Crystal & Space group & System & Functional & Remark & Result \\
\hline
rutile ZnF2 & P42/mnm & (101) surface, ending in F over Zn, from the bulk band edges & DFT (r2SCAN) & - & valence band maximum below the vacuum level 8.5 eV \\
GaP & - & diffusion of interstitial Cr, singly positive, unpaired electrons: 5 & DFT (r2SCAN) & - & migration barrier in all three dimensions 0.74 eV \\
Ba2B4Se13 & P21/c & N on Se's site, site 4e at 0.09 0.12 0.49, in the growth that favours it most & r²SCAN with HSE06 band edges & - & formation energy (charge +1, Fermi level at VBM) 2.61 eV; formation energy (charge 0, Fermi level at VBM) 3.00 eV; formation energy (charge -1, Fermi level at VBM) 3.95 eV \\
(110)-oriented NbMg$_{2}$LaN$_{4}$ surface & #31 & terminated by La over N, from the bulk band edges & DFT (r2SCAN) & - & valence band maximum below the vacuum level 3.3 eV \\
(20$\bar{1}$)-oriented TeSe$_{2}$ surface & #5 & terminated by half a plane of Te over Se & r²SCAN+rVV10 & - & γ$_{avg}$ 0.28 J/m2; average tensile surface stress (τ$_{11}$ + τ$_{22}$)/2 0.2 N/m \\
(101)-oriented CuAg$_{2}$GeS$_{4}$ surface & #82 & terminated by half a plane of Ag over S and Cu & DFT (r2SCAN) & - & electron work function 5.8 eV \\
ordered Sn$_{0.125}$Ge$_{0.875}$Te & #160 & substitutional Fe impurity at the Ge site, site 3a at 0 0 0.5 & r²SCAN+rVV10 with HSE06 band edges & - & unpaired-electron count n$_{unp}$ at a net charge of 0 4; unpaired-electron count n$_{unp}$ at a net charge of -1 3 \\
Ba2Mg3F10 & C2/m & F vacancy, site 4i at 0.26 0 0.72 & hybrid DFT (HSE06) & - & (+/0) donor level above the valence band 7.39 eV; (+/0) donor level below the conduction band 2.10 eV; (0/-) acceptor level above the valence band 8.31 eV; (0/-) acceptor level below the conduction band 1.17 eV \\
Ge$_{3}$TeSe$_{2}$ & #156 & Se self-interstitial, in the growth that favours it most & r²SCAN+rVV10 with HSE06 band edges & further charges may be stable & formation energy (charge 0, Fermi level at VBM) 2.15 eV; formation energy (charge -1, Fermi level at VBM) 3.16 eV; formation energy (charge -2, Fermi level at VBM) 3.24 eV \\
(001)-oriented Zn$_{2}$BaO$_{3}$ surface & #71 & terminated by Zn over O, from the bulk band edges & DFT (r2SCAN) & - & valence band maximum below the vacuum level 4.8 eV \\
K$_{3}$SeO$_{4}$F & #140 & F-on-O antisite defect & r²SCAN with HSE06 band edges & - & (+/0) donor level above the valence band 2.61 eV; (+/0) donor level below the conduction band 3.60 eV; (0/-) acceptor level above the valence band 3.16 eV; (0/-) acceptor level below the conduction band 3.05 eV \\
ScSbSe3 & R3m & Sb on Sc's site, in the growth that favours it most & r²SCAN+rVV10 with HSE06 band edges & further charges may be stable; Its formation energy is below zero at every Fermi level, so either the crystal takes up this defect in bulk, or a competing phase that would limit it isn't listed & formation energy (charge 0, Fermi level at VBM) -0.18 eV \\
sapphire (Al$_{2}$O$_{3}$) & - & substitutional C impurity at the Al site complexed with a substitutional Mg impurity at the Al site & hybrid DFT (HSE06) & C_Al–Mg_Al(-4) has rearranged away from the named sites; the host may rearrange around C_Al–Mg_Al(-4); C_Al–Mg_Al(-4) may not be converged; the host may rearrange around C_Al(-3) & binding energy of the complex ($\mathrm{C_{Al}}$′′′ + $\mathrm{Mg_{Al}}$′ ⇌ ($\mathrm{C_{Al}}$–$\mathrm{Mg_{Al}}$)′′′′, positive = bound) -0.78 eV \\
Zn2Si2SbAs3 & C2 & (11-1) surface, ending in ZnSiSbAs over ZnAs, from the bulk band edges & DFT (r2SCAN) & - & EA 4.0 eV \\
(103)-oriented RhMg$_{2}$ surface & #139 & terminated by Mg over Rh & DFT (r2SCAN) & - & surface energy σ 1.2 J/m2 \\
Rh2MnSb & I4/mmm & (112) surface, ending in Rh2MnSb over Rh2MnSb & DFT (r2SCAN) & - & local magnetic moment of the topmost Mn atoms 4.22 μ_B \\